Compound	Space group	Method	Result
Au2 Ga9 La3	No. 71	DFT-r2SCAN	ħω_p (intraband, unscreened) 3.89 eV; unscreened plasma energy (minimum over polarisation directions) 3.34 eV; first (lowest) plasmon energy 13.53 eV; plasmonic FOM (−Re ε/Im ε) at 633 nm 0.09; opaque-surface solar absorptance α$_{sol}$ 37 %; T$_{vis}$ of a 10 nm film 17 %
C$_{10}$H$_{10}$Br$_{2}$Cl$_{4}$CoN$_{2}$	No. 2	r2SCAN+rVV10	C 2p PDOS per atom integrated over occupied states 2.5; centroid of the occupied C 2p PDOS (E$_{VBM}$ = 0) -6.06 eV; Br 4p PDOS per atom integrated over occupied states 4.9; centroid of the occupied Br 4p PDOS (E$_{VBM}$ = 0) -3.34 eV; Cl 3p PDOS per atom integrated over occupied states 5.6; centroid of the occupied Cl 3p PDOS (E$_{VBM}$ = 0) -2.61 eV
CaSe2	C2/c	r2SCAN+rVV10	Se 4p PDOS per atom integrated over occupied states 4.8; centroid of the occupied Se 4p PDOS (E$_{VBM}$ = 0) -2.47 eV
Hf1 P4 Sc2 Zr1	No. 10	DFT-r2SCAN	elastic constant C$_{44}$ 101 GPa; elastic constant C$_{55}$ 101 GPa; elastic constant C$_{66}$ 82.1 GPa; elastic constant C$_{15}$ -29.9 GPa; elastic constant C$_{25}$ 30.0 GPa; elastic constant C$_{35}$ 0.0 GPa
In5 Ir1 Pd4	No. 123	DFT-r2SCAN	shortest Ir–In bond length 2.82 Å; shortest Pd–In bond length 2.82 Å
Ac6 O12 Sb1	No. 148	DFT-r2SCAN	density of states at the Fermi energy including spin-orbit interaction 0.64 per eV per atom
ScAuP2	P4/nmm	DFT-r2SCAN	volume per atom 17.1 A^3/atom
CsNaMoO4·2H2O	P212121	DFT-r2SCAN	energy above the ground-state hull 0.0 meV atom⁻¹; cohesion energy 4.31 eV per atom; crystal density 3.14 g cm⁻³